crystal; symmetry; system; method; remark; summed spin population Σρ(Al) [electrons]; summed spin population Σρ(Hf) [electrons]; summed spin population Σρ(N) [electrons]; summed spin population Σρ(O) [electrons]
o-HfO2; Pca21, #29; Al-on-Hf substitution paired with a N-on-O substitution, q = +1, S = 1/2, 3-fold coordinated O site with a mean Hf–O distance of 2.10 Å, approximate C1 symmetry; r2SCAN on HSE06 geometries; the electron may be partly the host's own; -0.01; 0.01; 0.80; 0.20